a collision-limit estimate on r²SCAN-D4//PBE0-D3(BJ) with Lindemann falloff gives the gas-phase reaction cyclo[CH2CH2CH2CH2CH2CH2CH2CH2] → cyclo[CH2CH2CH2CH2CH2CH2CH2CH] + H (remark: not checked against measurements) an upper-limit log10 k (k in s⁻¹) at 300 °C with 100 Pa of N2 as bath gas of -15.9. a collision-limit estimate on ωB97M(2)//PBE0-D3(BJ) with Lindemann falloff predicts that the gas-phase reaction RuH2(PF3)4 → RuH2(PF3)3 + PF3 (remark: not checked against measurements) has an upper-limit log10 k (k in s⁻¹) at 300 °C with 100 Pa of N2 as bath gas of 1.0. a collision-limit estimate on CCSD(T)//PBE0-D3(BJ) with Lindemann falloff predicts that the gas-phase reaction Zn(N(CH3)2)(C2H5) → Zn(C2H5) + N(CH3)2 (remark: not checked against measurements) has an upper-limit log10 k (k in s⁻¹) at 300 °C with 100 Pa of N2 as bath gas of -8.9. a collision-limit estimate on CCSD(T)//PBE0-D3(BJ) with Lindemann falloff predicts that the gas-phase reaction MoH2(EtCp)2 → MoH2(EtCp) + EtCp (remark: not checked against measurements; a ground state's spin is unsure; the products need a change of spin) has an upper-limit log10 k (k in s⁻¹) at 300 °C with 100 Pa of N2 as bath gas of -24.2. a collision-limit estimate on r²SCAN-D4//PBE0-D3(BJ) with Lindemann falloff gives the gas-phase reaction IrH(PF3)4 → IrH(PF3)3 + PF3 (remark: not checked against measurements) an upper-limit log10 k (k in s⁻¹) at 300 °C with 100 Pa of N2 as bath gas of 4.3. a collision-limit estimate on ωB97M(2)//PBE0-D3(BJ) with Lindemann falloff predicts that the gas-phase reaction C2H6 → 2 CH3 (remark: not checked against measurements) has an upper-limit log10 k (k in s⁻¹) at 300 °C with 100 Pa of N2 as bath gas of -17.6. a collision-limit estimate on r²SCAN-D4//PBE0-D3(BJ) with Lindemann falloff predicts that the gas-phase reaction Al(CH3CH(CH2)CH3)2(acac) → Al(CH3CH(CH2)CH3)(acac) + CH3CH(CH2)CH3 (acac: acetylacetonate) (remark: not checked against measurements) has an upper-limit log10 k (k in s⁻¹) at 300 °C with 100 Pa of N2 as bath gas of -5.1. a collision-limit estimate on r²SCAN-D4//PBE0-D3(BJ) with Lindemann falloff predicts that the gas-phase reaction iPr-dad → CH3CH(CH3)NCHCHNCHCH3 + CH3 (iPr-dad: 1,4-diisopropyl-1,4-diazabutadiene) (remark: not checked against measurements) has an upper-limit log10 k (k in s⁻¹) at 300 °C with 100 Pa of N2 as bath gas of -2.8. a collision-limit estimate on ωB97M-V//PBE0-D3(BJ) with Lindemann falloff gives the gas-phase reaction Al(N(CH3)2)2(acac) → Al(N(CH3)2)2 + acac (acac: acetylacetonate) (remark: not checked against measurements) an upper-limit log10 k (k in s⁻¹) at 300 °C with 100 Pa of N2 as bath gas of -30.8. a collision-limit estimate on CCSD(T)//PBE0-D3(BJ) with Lindemann falloff predicts that the gas-phase reaction AlCl2F → AlCl2 + F (remark: not checked against measurements) has an upper-limit log10 k (k in s⁻¹) at 300 °C with 100 Pa of N2 as bath gas of -44.1. transition-state theory on PBE0-D3(BJ) with Lindemann falloff predicts that the gas-phase reaction Sc(Me-amd)3 → Sc(CH3NC(CH2)NCH3)(Me-amd) + HMe-amd (HMe-amd: N,N'-dimethylacetamidine, Me-amd: N,N'-dimethylacetamidinate) (remark: the same calculation in ωB97M-V missed its lab check on main-group rates; the saddle lies below the separated products) has an upper-limit log10 k (k in s⁻¹) at 300 °C with 100 Pa of N2 as bath gas of -6.2. a collision-limit estimate on PBE0-D3(BJ) with Lindemann falloff gives the gas-phase reaction Al(CH3CH(CH3)O)Cl2 → Al(CH3CH(CH3)O)Cl + Cl (remark: not checked against measurements) an upper-limit log10 k (k in s⁻¹) at 300 °C with 100 Pa of N2 as bath gas of -26.3. a collision-limit estimate on r²SCAN-D4//PBE0-D3(BJ) with Lindemann falloff predicts that the gas-phase reaction SiCl2I2 → SiCl2I + I (remark: not checked against measurements) has an upper-limit log10 k (k in s⁻¹) at 300 °C with 100 Pa of N2 as bath gas of -9.4. a collision-limit estimate on CCSD(T)//PBE0-D3(BJ) with Lindemann falloff predicts that the gas-phase reaction CH3CH(CH3)NCHCHNH → CH3CHNCHCHNH + CH3 (remark: not checked against measurements) has an upper-limit log10 k (k in s⁻¹) at 300 °C with 100 Pa of N2 as bath gas of -8.4. a collision-limit estimate on ωB97M(2)//PBE0-D3(BJ) with Lindemann falloff gives the gas-phase reaction Co(Me-amd)2 → Co(Me-amd) + Me-amd (Me-amd: N,N'-dimethylacetamidinate) (remark: not checked against measurements; a ground state's spin is unsure) an upper-limit log10 k (k in s⁻¹) at 300 °C with 100 Pa of N2 as bath gas of -16.0. a collision-limit estimate on ωB97M-V//PBE0-D3(BJ) with Lindemann falloff predicts that the gas-phase reaction MoCp(CO)2(NO) → Mo(CO)2(NO) + Cp (remark: not checked against measurements; unsure, as CCSD(T) disagrees) has an upper-limit log10 k (k in s⁻¹) at 300 °C with 100 Pa of N2 as bath gas of -24.8. a collision-limit estimate on CCSD(T)//PBE0-D3(BJ) with Lindemann falloff gives the gas-phase reaction CH3C(CH3)NCCH → CH3CNCCH + CH3 (remark: not checked against measurements) an upper-limit log10 k (k in s⁻¹) at 300 °C with 100 Pa of N2 as bath gas of -16.5. a collision-limit estimate on ωB97M-V//PBE0-D3(BJ) with Lindemann falloff predicts that the gas-phase reaction Al(CH3)2Cp → Al(CH3)2 + Cp (remark: not checked against measurements) has an upper-limit log10 k (k in s⁻¹) at 300 °C with 100 Pa of N2 as bath gas of -12.0. a collision-limit estimate on CCSD(T)//PBE0-D3(BJ) with Lindemann falloff predicts that the gas-phase reaction CH3N(CH3)CH2CHNCH3 → CH3N(CH3)CH2CHN + CH3 (remark: not checked against measurements) has an upper-limit log10 k (k in s⁻¹) at 300 °C with 100 Pa of N2 as bath gas of -9.3. a collision-limit estimate on r²SCAN-D4//PBE0-D3(BJ) with Lindemann falloff predicts that the gas-phase reaction CHCNH2 → CHCNH + H (remark: not checked against measurements) has an upper-limit log10 k (k in s⁻¹) at 300 °C with 100 Pa of N2 as bath gas of -14.8. a collision-limit estimate on CCSD(T)//PBE0-D3(BJ) with Lindemann falloff gives the gas-phase reaction CH3CHNH → CH3CHN + H (remark: not checked against measurements) an upper-limit log10 k (k in s⁻¹) at 300 °C with 100 Pa of N2 as bath gas of -17.3. a collision-limit estimate on CCSD(T)//PBE0-D3(BJ) with Lindemann falloff predicts that the gas-phase reaction NbBr4 → NbBr3 + Br (remark: not checked against measurements) has an upper-limit log10 k (k in s⁻¹) at 300 °C with 100 Pa of N2 as bath gas of -14.2. a collision-limit estimate on CCSD(T)//PBE0-D3(BJ) with Lindemann falloff gives the gas-phase reaction cyclo[CH2CH2CH2CHCH] → cyclo[CH2CHCH2CHCH] + H (remark: not checked against measurements) an upper-limit log10 k (k in s⁻¹) at 300 °C with 100 Pa of N2 as bath gas of -20.0. a collision-limit estimate on ωB97M-V//PBE0-D3(BJ) with Lindemann falloff gives the gas-phase reaction Ti(N(CH3)2)2Cl2 → Ti(N(CH3)2)2Cl + Cl (remark: not checked against measurements) an upper-limit log10 k (k in s⁻¹) at 300 °C with 100 Pa of N2 as bath gas of -21.7. a collision-limit estimate on CCSD(T)//PBE0-D3(BJ) with Lindemann falloff gives the gas-phase reaction AlH2(CH2CHCH2) → AlH(CH2CHCH2) + H (remark: not checked against measurements) an upper-limit log10 k (k in s⁻¹) at 300 °C with 100 Pa of N2 as bath gas of -14.7. a collision-limit estimate on ωB97M-V//PBE0-D3(BJ) with Lindemann falloff gives the gas-phase reaction WBr4 → WBr3 + Br (remark: not checked against measurements) an upper-limit log10 k (k in s⁻¹) at 300 °C with 100 Pa of N2 as bath gas of -10.9. a collision-limit estimate on ωB97M-V//PBE0-D3(BJ) with Lindemann falloff predicts that the gas-phase reaction Al(CH3CH(CH2)CH3)2I → Al(CH3CH(CH2)CH3)(CH3CHCH2)I + CH3 (remark: not checked against measurements) has an upper-limit log10 k (k in s⁻¹) at 300 °C with 100 Pa of N2 as bath gas of -10.3. a collision-limit estimate on r²SCAN-D4//PBE0-D3(BJ) with Lindemann falloff gives the gas-phase reaction F2 → 2 F (remark: not checked against measurements) an upper-limit log10 k (k in s⁻¹) at 300 °C with 100 Pa of N2 as bath gas of -6.8. a collision-limit estimate on ωB97M(2)//PBE0-D3(BJ) with Lindemann falloff predicts that the gas-phase reaction WI3 → WI2 + I (remark: not checked against measurements) has an upper-limit log10 k (k in s⁻¹) at 300 °C with 100 Pa of N2 as bath gas of -13.8. a collision-limit estimate on CCSD(T)//PBE0-D3(BJ) with Lindemann falloff predicts that the gas-phase reaction Al(N(CH3)2)3 → Al(N(CH3)2)2 + N(CH3)2 (remark: not checked against measurements) has an upper-limit log10 k (k in s⁻¹) at 300 °C with 100 Pa of N2 as bath gas of -14.9. transition-state theory on ωB97M-V//PBE0-D3(BJ) with Lindemann falloff predicts that the gas-phase reaction BH2N(C(CH3)(NCH(CH3)2))(CH(CH3)2) → CH3CH(CH3)NC(CH3)NC(CH3)CH3 + BH3 (remark: this method missed its lab check on main-group rates; the saddle lies below the separated products) has an upper-limit log10 k (k in s⁻¹) at 300 °C with 100 Pa of N2 as bath gas of -3.0. a collision-limit estimate on CCSD(T)//PBE0-D3(BJ) with Lindemann falloff gives the gas-phase reaction CH3CHCCCH2 → CH2CHCCCH2 + H (remark: not checked against measurements) an upper-limit log10 k (k in s⁻¹) at 300 °C with 100 Pa of N2 as bath gas of -13.0.